Calculated properties

Au-Pd-Sn compound AuPdSn4 (No. 119) by r2SCAN -> formation energy -0.1 eV per atom
Fe-Ga-Al compound FeGaAl (No. 107) by PBEsol -> formation energy -0.3 eV per atom
GeBi2Sb2Te7 (No. 164) by r2SCAN (remark: doubtful: it includes the strain energy of another functional's geometry) -> formation energy -0.2 eV per atom
Sc6SnGeN (F-43m) by HSE06 (remark: doubtful: it includes the strain energy of another functional's geometry) -> formation energy -0.8 eV per atom